a-InGaZnO₄ model prepared by cooling at 3 K/ps, In atom (bonded to 5 O at 2.06 to 2.51 Å), defect-free, melt-quenched sample 3 by r2SCAN (remark: such values missed their lab check, which had only other elements; a learned potential made the glass) -> C_Q(¹¹⁵In) 175 MHz, quadrupolar asymmetry parameter η_Q 0.30